Calculated properties

Crystal & Space group & Case & Method & Result \\
\hline
Ge2SbS3 & P2_1/m & 121Sb Mössbauer resonance & r²SCAN+rVV10 & δ(Sb) relative to InSb -3.78 mm/s; Sb quadrupole interaction eQV_zz 17.27 mm/s; electric field gradient Vzz at Sb -39.4 ×10²¹ V/m²; quadrupole asymmetry parameter for antimony 0.27 \\
V2Sb & I4/mmm & 121Sb Mössbauer resonance & DFT (r2SCAN) & δ(Sb) relative to InSb 1.76 mm/s; Sb quadrupole interaction eQV_zz 4.25 mm/s; electric field gradient Vzz at Sb -9.69 ×10²¹ V/m²; quadrupole asymmetry parameter for antimony 0.00 \\
Pd16SbP5 & P-1 & 121Sb Mössbauer spectrum & DFT (r2SCAN) & δ(Sb) relative to InSb 1.88 mm/s; Sb quadrupole interaction eQV_zz -6.08 mm/s; electric field gradient Vzz at Sb 13.9 ×10²¹ V/m²; quadrupole asymmetry parameter for antimony 0.66 \\
Y5Sb3F & P6_3/mcm & 121Sb Mössbauer resonance & DFT (r2SCAN) & δ(Sb) relative to InSb 1.82 mm/s; Sb quadrupole interaction eQV_zz -3.17 mm/s; electric field gradient Vzz at Sb 7.23 ×10²¹ V/m²; quadrupole asymmetry parameter for antimony 0.02 \\
EuSb2F12 & C2 & 121Sb Mössbauer resonance & r²SCAN+rVV10 & δ(Sb) relative to InSb 9.00 mm/s; Sb quadrupole interaction eQV_zz -2.50 mm/s; electric field gradient Vzz at Sb 5.69 ×10²¹ V/m²; quadrupole asymmetry parameter for antimony 0.24 \\
Sc3SbSe2 & C2/c & 121Sb Mössbauer resonance & DFT (r2SCAN) & δ(Sb) relative to InSb 1.61 mm/s; Sb quadrupole interaction eQV_zz -0.57 mm/s; electric field gradient Vzz at Sb 1.30 ×10²¹ V/m²; quadrupole asymmetry parameter for antimony 0.04 \\
Ag4SbTe4 & C2/m & 121Sb Mössbauer spectrum & r²SCAN+rVV10 & δ(Sb) relative to InSb -5.39 mm/s; Sb quadrupole interaction eQV_zz -1.17 mm/s; electric field gradient Vzz at Sb 2.66 ×10²¹ V/m²; quadrupole asymmetry parameter for antimony 0.73 \\
Y2CSb & R-3m & 121Sb Mössbauer resonance & DFT (r2SCAN) & δ(Sb) relative to InSb -0.35 mm/s; Sb quadrupole interaction eQV_zz 14.48 mm/s; electric field gradient Vzz at Sb -33.0 ×10²¹ V/m²; quadrupole asymmetry parameter for antimony 0.00 \\
Zr4SbAsP2 & P-6m2 & 121Sb Mössbauer spectrum & DFT (r2SCAN) & δ(Sb) relative to InSb 1.26 mm/s; Sb quadrupole interaction eQV_zz 2.04 mm/s; electric field gradient Vzz at Sb -4.65 ×10²¹ V/m²; quadrupole asymmetry parameter for antimony 0.00 \\
RbMg4Sb2As & P4/mmm & 121Sb Mössbauer resonance & r²SCAN+rVV10 & δ(Sb) relative to InSb 0.64 mm/s; Sb quadrupole interaction eQV_zz -1.65 mm/s; electric field gradient Vzz at Sb 3.75 ×10²¹ V/m²; quadrupole asymmetry parameter for antimony 0.00 \\
Ba6Sb2AsN & P2_1/c & 121Sb Mössbauer resonance & r²SCAN+rVV10 & δ(Sb) relative to InSb 0.98 mm/s; Sb quadrupole interaction eQV_zz 1.83 mm/s; electric field gradient Vzz at Sb -4.18 ×10²¹ V/m²; quadrupole asymmetry parameter for antimony 0.68 \\
Mn2CrSbO6 & P2_1/c & 121Sb Mössbauer resonance & DFT (r2SCAN) & δ(Sb) relative to InSb 8.00 mm/s; Sb quadrupole interaction eQV_zz -1.31 mm/s; electric field gradient Vzz at Sb 2.99 ×10²¹ V/m²; quadrupole asymmetry parameter for antimony 0.25 \\
Ba2Mn3Sb2O2 & I4/mmm & 121Sb Mössbauer spectrum & DFT (r2SCAN) & δ(Sb) relative to InSb 1.39 mm/s; Sb quadrupole interaction eQV_zz -0.92 mm/s; electric field gradient Vzz at Sb 2.10 ×10²¹ V/m²; quadrupole asymmetry parameter for antimony 0.21 \\
Cs4MnSbCl12 & P4/mmm & 121Sb Mössbauer spectrum & r²SCAN+rVV10 & δ(Sb) relative to InSb 3.67 mm/s; Sb quadrupole interaction eQV_zz 1.35 mm/s; electric field gradient Vzz at Sb -3.09 ×10²¹ V/m²; quadrupole asymmetry parameter for antimony 0.00 \\
MnCoNiSb & F-43m & 121Sb Mössbauer resonance & DFT (r2SCAN) & δ(Sb) relative to InSb 3.04 mm/s; Sb quadrupole interaction eQV_zz 0.00 mm/s \\
PtSbAs & P21/c & 121Sb Mössbauer spectrum & DFT (r2SCAN) & δ(Sb) relative to InSb -0.12 mm/s; Sb quadrupole interaction eQV_zz -4.57 mm/s; electric field gradient Vzz at Sb 10.4 ×10²¹ V/m²; quadrupole asymmetry parameter for antimony 0.48 \\
ordered ScSb0.2As0.8 & I4/m & 121Sb Mössbauer resonance & DFT (r2SCAN) & δ(Sb) relative to InSb 1.20 mm/s; Sb quadrupole interaction eQV_zz 1.70 mm/s; electric field gradient Vzz at Sb -3.88 ×10²¹ V/m²; quadrupole asymmetry parameter for antimony 0.00 \\
AgWSbO6 & P-31c & 121Sb Mössbauer resonance & DFT (r2SCAN) & δ(Sb) relative to InSb 7.58 mm/s; Sb quadrupole interaction eQV_zz -0.79 mm/s; electric field gradient Vzz at Sb 1.79 ×10²¹ V/m²; quadrupole asymmetry parameter for antimony 0.00 \\
TiTaSb & I4/mmm & 121Sb Mössbauer resonance & DFT (r2SCAN) & δ(Sb) relative to InSb 2.35 mm/s; Sb quadrupole interaction eQV_zz 0.96 mm/s; electric field gradient Vzz at Sb -2.19 ×10²¹ V/m²; quadrupole asymmetry parameter for antimony 0.08 \\
Y3CSb & Cmmm & 121Sb Mössbauer resonance & DFT (r2SCAN) & δ(Sb) relative to InSb 1.50 mm/s; Sb quadrupole interaction eQV_zz -1.44 mm/s; electric field gradient Vzz at Sb 3.27 ×10²¹ V/m²; quadrupole asymmetry parameter for antimony 0.01 \\
HfNb4Sb4 & I4/m & 121Sb Mössbauer resonance & DFT (r2SCAN) & δ(Sb) relative to InSb 0.52 mm/s; Sb quadrupole interaction eQV_zz 6.20 mm/s; electric field gradient Vzz at Sb -14.1 ×10²¹ V/m²; quadrupole asymmetry parameter for antimony 0.07 \\
Y2SnSb & Cmcm & 121Sb Mössbauer spectrum & r²SCAN+rVV10 & δ(Sb) relative to InSb 1.48 mm/s; Sb quadrupole interaction eQV_zz 1.79 mm/s; electric field gradient Vzz at Sb -4.08 ×10²¹ V/m²; quadrupole asymmetry parameter for antimony 0.01 \\
Sr2SbO2Se2 & C2/m & 121Sb Mössbauer resonance & DFT (r2SCAN) & δ(Sb) relative to InSb -2.88 mm/s; Sb quadrupole interaction eQV_zz 5.54 mm/s; electric field gradient Vzz at Sb -12.6 ×10²¹ V/m²; quadrupole asymmetry parameter for antimony 0.26 \\
BaNi2Sb2 & I4/mmm & 121Sb Mössbauer resonance & DFT (r2SCAN) & δ(Sb) relative to InSb 0.83 mm/s; Sb quadrupole interaction eQV_zz -8.61 mm/s; electric field gradient Vzz at Sb 19.6 ×10²¹ V/m²; quadrupole asymmetry parameter for antimony 0.00 \\
SnRuSbO6 & P42nm & 121Sb Mössbauer spectrum & DFT (r2SCAN) & δ(Sb) relative to InSb 6.82 mm/s; Sb quadrupole interaction eQV_zz -2.23 mm/s; electric field gradient Vzz at Sb 5.08 ×10²¹ V/m²; quadrupole asymmetry parameter for antimony 0.53 \\
Pd5SbSe & P4/mmm & 121Sb Mössbauer resonance & DFT (r2SCAN) & δ(Sb) relative to InSb 1.03 mm/s; Sb quadrupole interaction eQV_zz 0.99 mm/s; electric field gradient Vzz at Sb -2.26 ×10²¹ V/m²; quadrupole asymmetry parameter for antimony 0.00 \\
La2SbO5F & P2_1/c & 121Sb Mössbauer resonance & DFT (r2SCAN) & δ(Sb) relative to InSb 7.91 mm/s; Sb quadrupole interaction eQV_zz -2.81 mm/s; electric field gradient Vzz at Sb 6.40 ×10²¹ V/m²; quadrupole asymmetry parameter for antimony 0.12 \\
Cs5SbSe4Br2 & Amm2 & 121Sb Mössbauer resonance & r²SCAN+rVV10 & δ(Sb) relative to InSb 1.85 mm/s; Sb quadrupole interaction eQV_zz -1.00 mm/s; electric field gradient Vzz at Sb 2.29 ×10²¹ V/m²; quadrupole asymmetry parameter for antimony 0.32 \\
YbZn2Sb2 & P-3m1 & 121Sb Mössbauer resonance & r²SCAN+rVV10 & δ(Sb) relative to InSb 1.46 mm/s; Sb quadrupole interaction eQV_zz 1.89 mm/s; electric field gradient Vzz at Sb -4.32 ×10²¹ V/m²; quadrupole asymmetry parameter for antimony 0.00 \\
Li3Ni2SbO6 & C2/m & 121Sb Mössbauer resonance & DFT (r2SCAN) & δ(Sb) relative to InSb 7.32 mm/s; Sb quadrupole interaction eQV_zz 1.07 mm/s; electric field gradient Vzz at Sb -2.44 ×10²¹ V/m²; quadrupole asymmetry parameter for antimony 0.79 \\
BiSbO4 & Cmcm & 121Sb Mössbauer spectrum & DFT (r2SCAN) & δ(Sb) relative to InSb 9.20 mm/s; Sb quadrupole interaction eQV_zz -1.34 mm/s; electric field gradient Vzz at Sb 3.06 ×10²¹ V/m²; quadrupole asymmetry parameter for antimony 0.63 \\
GdGeSbO6 & P312 & 121Sb Mössbauer spectrum & DFT (r2SCAN) & δ(Sb) relative to InSb 8.13 mm/s; Sb quadrupole interaction eQV_zz -1.91 mm/s; electric field gradient Vzz at Sb 4.36 ×10²¹ V/m²; quadrupole asymmetry parameter for antimony 0.00 \\